First-principles data

Formula, Space group, Functional, E_f [eV/atom]
tetragonal La₂Rh₂Au, #127, r²SCAN, -0.78
Ra2CoB6O12, R-3, r2SCAN+U, -2.73
tetragonal Ba₂Eu₂Cu₂Ti₂O₁₁, #123, r²SCAN, -2.78
orthorhombic Mg₃Ga₁₁, #71, r²SCAN, -0.02